| crystal | symmetry | case | functional | remark | work function [eV] |
|---|---|---|---|---|---|
| tetragonal Mg₅AgSn₄ | P4/mmm | (1 1 0)-oriented surface, 4.7 Å thin film | WC | - | 4.12 |
| hexagonal Os₂B₃ | P6₃/mmc | (101̄0)-oriented surface, 5.1 Å thin film | DFT (LDA) | - | 5.49 |
| tetragonal SrPdSb | I4₁md | (1 0 0)-oriented surface, 4.5 Å thin film | DFT-PBEsol | - | 3.14 |
| SnSb₃Te₆ | - | I atom occupying a Te lattice site (ITe) (site 3 of 6) in a sheet, 1 of 12 replaced | BEEF-vdW | doubtful | 5.08 |
| tetragonal MgAu₂Bi | P4/mmm | (1 1 0)-oriented surface, 7.3 Å thin film | DFT-HSE06 | - | 4.14 |
| hexagonal YCuSi | P6₃/mmc | (112̄0)-oriented surface, 10.2 Å thin film | r2SCAN+D3(BJ)-ATM | - | 3.93 |
| orthorhombic WP₂ | Cmc2₁ | (1 0 0)-oriented surface, 4.7 Å thin film | HISS | - | 4.62 |
| orthorhombic PtPd₈Sn₂ | Immm | (0 0 1)-oriented surface, 11.8 Å thin film | DFT-HSE06 | - | 4.82 |
| rhombohedral V₂Pd₂C | R3̄m | (101̄1)-oriented surface, 4.9 Å thin film | DFT-r2SCAN | - | 4.30 |
| Ru₂Co₃ | - | thin (001)-oriented layer, film thickness ~13 Å, {110}-oriented with respect to the parent cubic axes | vdW-DF-C09 | - | 4.48 |
| orthorhombic CaPdAs₂ | Cmcm | (0 0 1)-oriented surface, 6.9 Å thin film | HSE03 | - | 4.26 |
| tetragonal Zr₂PtGa₂ | P4/mbm | (1 0 0)-oriented surface, 6.5 Å thin film | DFT-r2SCAN | - | 3.65 |
| Nb2RuSi2 | P4/mbm | (100) surface, 12.1 Å film | mBEEF | - | 4.42 |
| Mg5Rh6Sn | Cmmm | (010) surface, 19.7 Å film | DFT-PBEsol | - | 4.35 |
| hexagonal TiZn₃ | P6₃/mmc | (0001)-oriented surface, 8.5 Å thin film | DFT-r2SCAN | - | 4.03 |
| ZrV2 | P63/mmc | (10-10) surface, 13.4 Å film | BEEF-vdW | - | 3.75 |